Calculations on monoclinic SnCo3Mo3GeSi2 in Pm, No. 6 with r²SCAN yield a mean distance from Ge to its nearest neighbour of 2.253 Å and a mean distance from Sn to its nearest neighbour of 2.441 Å.
Calculations on monoclinic ordered Ge1.5Si3.5C in Cm, No. 8 with r²SCAN yield a mean distance from Ge to its nearest neighbour of 2.130 Å.